2H-tungsten disulfide, chromium interstitial defect (Cr<sub>i</sub>) / r2SCAN+rVV10 / QTAIM charge of the Cr atom with the defect in the +2 charge state: 1.30 e / QTAIM charge of the Cr atom with the defect in the +1 charge state: 1.11 e
Cr_Se in free-standing monolayer 2H-WSe<sub>2</sub> / HSE06 (remark: such sites, shapes and spins missed their lab check) / Bader charge of the Cr atom in charge state -1: 0.61 e